{"formula": "Sc-doped, O-deficient anatase TiO2 (2 Sc_Ti + 1 V_O in 16 f.u.)", "case": "configuration: lowest-energy found, stress: none, space group: Pm", "xc": "r2SCAN+rVV10", "remark": "not checked against measurements", "average length of the bonds to scandium [angstrom]": 2.077, "effective number of nearest neighbors around Sc": 5.6, "average length of the bonds to titanium [angstrom]": 1.933, "effective number of nearest neighbors around Ti": 5.7}